Calculated properties

Within DFT-PBEsol, S diffusion along the Σ3 (112)[1-10] symmetric tilt grain boundary in fcc Ir (remark: the same calculation in r2SCAN missed its lab check) is found to have an activation energy including any defect formation (along [1-10]) of 1.21 eV, an activation energy including any defect formation (along [11-1]) of 2.65 eV, an activation energy in the easiest direction minus the bulk's of -1.81 eV and an activation energy in the easiest direction minus the bulk's, plus the segregation energy of -2.93 eV.
Within RPBE//rev-vdW-DF2, H2 adsorbed on Rh(111) precovered with 11.9 F per nm² (1.01 nm² cell) (remark: a rough estimate, and no saddle) is found to have an energy to press the molecule through the layer, relative to the gas of 0.50 eV.
Within DFT-PBEsol, the band of the rock of CH3 bonded to N (the lower in wavenumber of 2 such; 3 modes per cell) at the reacting site after the step SiMe3(NMe2) → SiMe3* + NMe2* on pristine InP(110) (slab model with a cell area of 1.5 nm²) (remark: the product may have lower forms) is found to have a harmonic wavenumber (intensity-weighted mean) of 1070 cm-1.
Within RPBE//r²SCAN+rVV10, the reaction N2H4(g) → NH2* + NH2* (dissociative adsorption; NH2 goes to the Ga atom and NH2 to the N atom) at two top atoms that face each other across a trough (bare Ga and bare N) on clean GaN (10-10) facet (1.32 nm² simulation cell) (remark: not checked against measurements) is found to have an adsorption energy before reaction (negative if bound) of -1.23 eV and a reaction energy (from the separated reactants to the product) of -0.87 eV.
gaseous CrCp(CO)2(NO)⁺ (doublet, cation of: dicarbonyl(cyclopentadienyl)(nitrosyl)chromium) was studied in ωB97X-D3(BJ), where its zero-point energy equals 3.010 eV.
Within DFT-r2SCAN, a Ga atom (bonded to 4 O; 3.06 Å from the defect) at interstitial H (charge +1; as a hydroxyl; nearest metals Ga at 2.4 Å, Ga at 2.5 Å, Ga at 2.8 Å, Ga at 3.0 Å and Ga at 3.1 Å) in amorphous Ga2O3 (remark: not checked against measurements; a learned potential made the glass; includes a lasting rearrangement of the glass; without the cell's charged background, about 0.2 eV higher per unit of positive charge; with the core hole its sign may differ) is found to have an initial-state Ga 1s binding-energy shift (relative to its element's mean in the defect-free film) of 0.23 eV and an initial-state Ga 1s binding-energy shift (relative to the same atom without the defect) of 0.16 eV.
Within r²SCAN+rVV10, one NO molecule in SiO2 (amorphous, ordinary density, from bond switching) (at one cell's bottleneck, in a ring of 7 Si and 7 O atoms, centred 2.37 Å from the nearest atom of the undisturbed glass, closest contact N to O 2.50 Å) (remark: the glass is a bond-switching model; the search can miss sites where the gas takes an electron or reacts; one of the path's saddles is unconfirmed, so the barrier may be too low) is found to have a length of the hop over the barrier of 6.4 Å, a largest net move of an atom of the glass in the hop over the barrier of 0.1 Å, a barrier of that single hop from its shallower side (at coarser settings) of 0.47 eV and a barrier of that single hop from its deeper side (at coarser settings) of 0.53 eV.
Within RPBE//rev-vdW-DF2, the reaction Al(CH3CH(CH2)CH3)2(Me-amd)* → Al(CH3CH(CH2)CH3)2* + Me-amd* on Al/Cu-terminated θ-CuAl2(101) (Me-amd: N,N'-dimethylacetamidinate) (remark: this method puts whole depositions too far uphill) is found to have a reaction energy (each species adsorbed separately) of -0.22 eV.